First-principles data

Task: estimate the PET-OMAD-S (machine-learned potential) result for Li2CdMg (F-43m).
Answer: volume 18.7 Å³ per atom

Q: What does rev-vdW-DF2 give for NbZr2Hf2S10 (P3m1) ((0001)-plane biaxial strain: -0.5%)?
A: The volume is 21.5 Å³ per atom.